PBEsol on HSE06 geometries predicts that a Tc-on-Zr substitution (Tc_Zr) in monoclinic zirconia in P21/c, no. 14 (charge -3, spin 1, about C1 symmetry, nucleus: Zr with 7 O at 2.13 to 2.30 Å and 1 Tc at 2.71 Å, 2.71 Å from the atom with the most spin) (remark: not checked against measurements; this charge is never the stable one; the ground state is unsure) has a ⁹¹Zr quadrupole coupling constant CQ of 27.9 MHz.